Calculated properties

Formula & System & Theory & Remark & Log10 of the uptake rate on W(110) over that on SiO2 (150 °C) & Log10 of the uptake rate on W(110) over that on SiO2 (250 °C) & Log10 of the uptake rate on W(110) over that on SiO2 (350 °C) \\
\hline
bare W(110) versus amorphous SiO2 with 4.1 OH per nm² & initial uptake of dimethylbis(methylcyclopentadienyl)hafnium with no inhibitor, precursor at 10 Pa & transition-state theory on r2SCAN+rVV10 (no better than guessing on published processes) & this method missed its lab check on sticking probabilities; first steps on ideal surfaces, not a film's selectivity; one patch of a glass that a learned potential made; the slab has a lower form; this approach missed its lab check on selectivity; uptake on W(110) may be too high & 0.7 & 1.7 & 2.4 \\